DFT results

* amorphous InGaZnO4 quenched at 270 K/ps, In atom (neighbours O at 2.10, 2.13, 2.14, 2.15 and 2.17 Å; nearest metal In at 3.19 Å), defect-free, melt-quenched sample 1: r²SCAN (remark: not checked against measurements; a learned potential made the glass) initial-state In 1s binding energy relative to the average for indium in the defect-free film -0.04 eV